DFT results

According to r2SCAN, Li on Zn's site next to Si on Ga's site in InGaZnO4 [P2/m] (Ga and Zn ordered in rows, charge 0, C1 symmetry, local vibrational mode: the 3rd highest of 4, mostly of atoms other than the defect's Si) has a fraction of the mode's kinetic energy on one O atom 1.69 Å from the defect Si atom of 0.45, a fraction of the mode's kinetic energy on one O atom 1.67 Å from the defect Si atom of 0.27, a kinetic energy distribution (KED) fraction for the more strongly contributing of 2 O atoms located 1.64 Å from the defect Si of 0.11, a proportion of the vibrational mode's kinetic energy carried by an O neighbour 1.64 Å away from the Si of the defect (lesser share of 2 such neighbours) of 0.08 and a proportion of the vibrational mode's kinetic energy localised on the silicon of the defect of 0.06.